Computed values

crystal, space group, case, theory, remark, result
Li5AgO2S, P4/mmm, -1.5% uniaxial strain along [100], optB88-vdW, -, strain energy per atom 0.858 meV atom⁻¹; uniaxial tensile stress (negative in compression) -1.320 GPa
CuIn2Sn2, C2/c, "+1% biaxial strain in the (100) plane, other dimensions held", DFT (PBEsol), doubtful, strain energy per atom 1.723 meV atom⁻¹
Mo3W5N8, C2/m, +2.4% uniaxial strain along [001], MACE-MPA-0 (machine-learned potential), -, strain energy per atom 15.08 meV atom⁻¹; uniaxial tensile stress (negative in compression) 20.08 GPa
TiBr3, -, "isolated sheet, +1.5% uniaxial strain along a shortest lattice vector", PET-OMat-S (machine-learned potential), -, strain energy per atom -0.793 meV atom⁻¹; 2D uniaxial stress σ (positive in tension) 0.129 N/m
hexagonal WSi2, P6222, "-3.6% biaxial strain in the (0001) plane, other dimensions held", PET-OMat-S (machine-learned potential), -, strain energy per atom 61.18 meV atom⁻¹; mean in-plane stress σ_∥ (positive = tensile) -22.40 GPa
Ge3Si, P-4m2, -0.75% uniaxial strain along [100], GFN1-xTB (tight binding), -, strain energy per atom 0.420 meV atom⁻¹; uniaxial tensile stress (negative in compression) -0.755 GPa
Ag2HgSiO4, Pc, -0.8% uniaxial strain along [010], SevenNet-l3i5 (machine-learned potential), -, strain energy per atom 0.135 meV atom⁻¹; uniaxial tensile stress (negative in compression) -0.336 GPa
BaPbTiSnO6, F-43m, +2.4% uniaxial strain along [001], DFT (PBE), -, strain energy per atom 4.423 meV atom⁻¹; uniaxial tensile stress (negative in compression) 4.303 GPa
SnPbSi2Ge4, Fmm2, -3% biaxial strain in the (001) plane, GFN1-xTB (tight binding), -, strain energy per atom 12.90 meV atom⁻¹; mean in-plane stress σ_∥ (positive = tensile) -2.577 GPa
tetragonal rutile SnO2, -, -1% uniaxial strain along [100], MACE-MPA-0 (machine-learned potential), -, strain energy per atom 0.481 meV atom⁻¹; uniaxial tensile stress (negative in compression) -1.215 GPa
macedonite (PbTiO3), -, -2.4% biaxial strain in the (001) plane, DFT (PBEsol), -, strain energy per atom 3.739 meV atom⁻¹; mean in-plane stress σ_∥ (positive = tensile) -2.222 GPa
MoP, P63/mmc, "+3% uniaxial strain along [1-100], other dimensions held", r2SCAN meta-GGA, -, strain energy per atom 13.78 meV atom⁻¹; uniaxial tensile stress (negative in compression) 9.913 GPa
Ag2CuSn, Pmm2, +1% biaxial strain in the (010) plane, PET-OMAD-S (machine-learned potential), -, strain energy per atom 1.393 meV atom⁻¹; mean in-plane stress σ_∥ (positive = tensile) 1.141 GPa
sanmartinite (ZnWO4), -, +1.5% uniaxial strain along [100], DFT (PBEsol), -, strain energy per atom 1.077 meV atom⁻¹; uniaxial tensile stress (negative in compression) 2.298 GPa
CoFe, Pm-3m, -1% uniaxial strain along [111], EAM (force field), -, strain energy per atom 1.170 meV atom⁻¹; uniaxial tensile stress (negative in compression) -3.354 GPa
BaSrTi2O6, P4/mmm, +3% biaxial strain in the (001) plane, rigid-ion Morse (force field), -, strain energy per atom 14.71 meV atom⁻¹; mean in-plane stress σ_∥ (positive = tensile) 6.049 GPa
Sr2ZrVO6, P4/mmm, +4.5% biaxial strain in the (001) plane, DFT (PBEsol), doubtful: it includes the strain energy of another functional's geometry, strain energy per atom 73.55 meV atom⁻¹
epsilon-FeSi, P213, +2.4% uniaxial strain along [001], DFT (PBE), -, strain energy per atom 5.681 meV atom⁻¹; uniaxial tensile stress (negative in compression) 6.819 GPa
InBP2, R3m, +2.4% biaxial strain in the (0001) plane, DFT (PBE), -, strain energy per atom 9.046 meV atom⁻¹; mean in-plane stress σ_∥ (positive = tensile) 3.248 GPa
GaAl7As8, P-4m2, +1% biaxial strain in the (001) plane, PET-OMat-S+D3(BJ) (machine-learned potential), -, strain energy per atom 1.497 meV atom⁻¹; mean in-plane stress σ_∥ (positive = tensile) 1.045 GPa
PtAgCu2, R-3m, -0.8% uniaxial strain along [0001], EAM (force field), -, strain energy per atom 0.478 meV atom⁻¹; uniaxial tensile stress (negative in compression) -1.388 GPa
ZrVTa2Ti2C6, P3m1, -3% biaxial strain in the (0001) plane, PET-OMAD-S (machine-learned potential), -, strain energy per atom 32.50 meV atom⁻¹; mean in-plane stress σ_∥ (positive = tensile) -17.26 GPa
ScIn3O6, R3, +3% biaxial strain in the (0001) plane, DFT (PBEsol), doubtful, strain energy per atom 20.89 meV atom⁻¹
As2Sb2SeTe5, Pm, +1% biaxial strain in the (001) plane, PBE+D3(BJ), -, strain energy per atom 1.296 meV atom⁻¹; mean in-plane stress σ_∥ (positive = tensile) 0.726 GPa
Sr2RuSnO6, I4/m, -0.8% uniaxial strain along [001], SevenNet-0 (machine-learned potential), -, strain energy per atom 0.464 meV atom⁻¹; uniaxial tensile stress (negative in compression) -1.411 GPa
Y2Zr2O7, Fd-3m, -1.6% biaxial strain in the (001) plane, r2SCAN+rVV10, -, strain energy per atom 7.414 meV atom⁻¹; mean in-plane stress σ_∥ (positive = tensile) -5.907 GPa
Cs2GeCl3I3, R3m, "+1.5% uniaxial strain along [0001], other dimensions held", DFT (PBEsol), -, strain energy per atom 0.105 meV atom⁻¹; uniaxial tensile stress (negative in compression) 0.247 GPa
orthorhombic BaTiO3, -, -1.5% uniaxial strain along [010], PET-OMat-S (machine-learned potential), -, strain energy per atom 1.625 meV atom⁻¹; uniaxial tensile stress (negative in compression) -2.612 GPa
TaW3, Pm-3n, "+2% biaxial strain in the (110) plane, other dimensions held", PET-OMAD-S (machine-learned potential), -, strain energy per atom 23.62 meV atom⁻¹; mean in-plane stress σ_∥ (positive = tensile) 11.01 GPa
rutile (TiO2), -, +1.5% biaxial strain in the (100) plane, optB86b-vdW, -, strain energy per atom 4.339 meV atom⁻¹; mean in-plane stress σ_∥ (positive = tensile) 4.691 GPa
WMoS4, -, "isolated sheet, -0.75% biaxial strain in its plane", Stillinger-Weber (force field), -, strain energy per atom 1.453 meV atom⁻¹; mean normal membrane stress (tension positive) -1.127 N/m
SnGeSi2O8, P1, +1% biaxial strain in the (001) plane, DFT (PBE), -, strain energy per atom -0.009 meV atom⁻¹; mean in-plane stress σ_∥ (positive = tensile) 0.303 GPa